Task: estimate the linear response in r²SCAN result for LiMg6 in P63/m (spin-orbit: if heavy).
Answer: λ 0.22

Task: estimate the linear response in r²SCAN result for YMg₄Pd in No. 51.
Answer: λ 0.29

Q: What does linear response in PBEsol give for CaZrAs₂ in No. 166?
A: The λ is 0.19.

Task: estimate the linear response in r²SCAN result for Ti₄Al₂CO in No. 164.
Answer: λ 0.36

Task: estimate the linear response in PBEsol result for Zr9TiIn2 in Pmmm.
Answer: λ 0.80

Q: What does linear response in PBEsol give for CrB-type strontium monosilicide in No. 63?
A: The λ is 0.21.

Task: estimate the linear response in PBEsol result for ordered Zr₀.₅Ti₀.₅N in No. 166.
Answer: λ 0.682

Task: estimate the linear response in r²SCAN result for AuAs2 in C2/c.
Answer: λ 0.69

Task: estimate the linear response in r²SCAN result for pentacopper silicide (Cu₅Si) in No. 189.
Answer: λ 0.33

Task: estimate the linear response in r²SCAN result for SrCa₃Cu in No. 11.
Answer: λ 0.18

Q: What does linear response in r²SCAN give for La3YO in Pm-3m?
A: The λ is 0.538.

Q: What does linear response in r²SCAN give for Ti4TaN5 in I4/m?
A: The λ is 0.92.

Q: What does linear response in PBEsol give for La₃OsSi₂ in No. 62?
A: The λ is 1.04.

Q: What does linear response in r²SCAN give for Ag₃Al₅ in No. 160 (spin-orbit: if heavy)?
A: The λ is 0.34.

Q: What does linear response in r²SCAN give for La₃Os in No. 62?
A: The λ is 1.43.

Task: estimate the linear response in PBEsol result for In3Se2S2 in C2/m.
Answer: λ 0.46

Q: What does linear response in PBEsol give for LaAgIn₅ in No. 123?
A: The λ is 0.51.

Q: What does linear response in r²SCAN give for Mg₄Ag₅In in No. 123?
A: The λ is 0.32.

Task: estimate the linear response in r²SCAN result for LiHfAu4 in C2/m.
Answer: λ 0.32

Q: What does linear response in PBEsol give for Sc₂HfS₄ in No. 65?
A: The λ is 0.52.

Task: estimate the linear response in r²SCAN result for YAl₂Si₂ in No. 164.
Answer: λ 0.28

Task: estimate the linear response in PBEsol result for V6RhCu in Pm-3.
Answer: λ 0.48

Q: What does linear response in PBEsol give for LaRhGa₄Ge₂ in No. 123?
A: The λ is 0.59.

Task: estimate the linear response in r²SCAN result for ZrNbC2 in R-3m (spin-orbit: if heavy).
Answer: λ 0.64